Simulation summary

When a surface O atom (bonded to Si, and to P of the adsorbate; 0.4 Å below the adsorbate-free surface's top heavy atom; one of 2 alike) beside the adsorbed product of the step O-H* + O-PCl2* → (O)2PCl* + HCl (earlier: PCl3 binds at O-H and loses Cl as HCl) on OH-terminated amorphous SiO₂ (4.1 OH nm⁻²) (coverage = 0.69/nm2) is calculated with r2SCAN+rVV10 (remark: one small patch, and a learned potential made the glass; the surface is metastable, as it has a lower form; the product may have lower forms), the O–Si bond length is 1.65 Å and the r(O_surf–P_ads) is 1.61 Å.